H at an interstitial site in low-density amorphous InGaZnO4, ρ = 4.75 g cm⁻³, Fermi level at the conduction band minimum, against ½H2 by DD-PBE0 (remark: a learned potential made the glass; not checked against measurements) → σ(E_f) over sites, q = +1 0.25 eV, RMS deviation of the formation energy from its site average (q = -1, q = -1 limited to hydride configurations) 0.37 eV